DFT results

DFT (r2SCAN) predicts that Mo_i in a-SiCN:H ([H] = 21 at.%) (total cell charge +3, mean over cells of the lowest-energy site) (remark: this method missed its lab check; the glass is a bond-switching model; the guest binds to a flaw of the glass in some cells) has a distance from Mo to its nearest atom of 1.81 Å.

DFT-PBEsol gives Mo solute substituting for Ta at the screw dislocation with Burgers vector 1/2⟨111⟩ in Ta in Im3̄m (Burgers vector b = 1/2⟨111⟩, ξ = ⟨111⟩, linear defect density of 1 per 8.5 Å) a distance from Mo to its nearest atom (in the bulk) of 2.79 Å and a Löwdin charge of Mo (in the bulk) of 0.08 e.